{"formula": "Ti3Cr2", "sg": "R-3m", "xc": "DFT-HSE06", "theoretical energy gap [eV]": 0.00}
{"formula": "WTaN₂", "sg": "Cmc2₁", "xc": "HSEsol", "theoretical energy gap [eV]": 0.00}
{"formula": "Nb₅VN₆", "sg": "P6̄2m", "xc": "HSEsol", "electronic density of states near the Fermi level (within about 0.4 eV) [states/eV per atom]": 0.158}
{"formula": "NbBiPb₂O₆", "sg": "P4/mmm", "xc": "BEEF-vdW", "ΔH_f [eV per atom]": -1.53}
{"formula": "PdCa₂N₂", "sg": "I4/mmm", "xc": "DFT-r2SCAN", "ρ(300 K) [uOhm cm]": 36.0}
{"formula": "TaTi₃Ge₂", "sg": "P3̄m1", "xc": "r2SCAN+SOC", "average volume per atom [Å^3/atom]": 15.8}
{"formula": "CdAs2", "sg": "P-3m1", "xc": "DFT-HSE06", "electronic density of states near the Fermi level (within about 0.4 eV) [states/eV per atom]": 0.292}
{"formula": "NbTaCSe₂", "sg": "C2/m", "xc": "BEEF-vdW", "average volume per atom [Å^3/atom]": 18.5}